Within PBEsol, Si diffusion along the Σ19 (116)[1-10] symmetric tilt grain boundary in bcc W (remark: the same calculation in r2SCAN missed its lab check) is found to have a migration barrier of the pair of substitutional Si and a vacancy on W sites (along [1-10]) of 1.49 eV, a migration barrier of the pair of substitutional Si and a vacancy on W sites (along [33-1]) of 3.65 eV and a migration barrier of the Si interstitial or interstitialcy (along [1-10]) of 1.23 eV.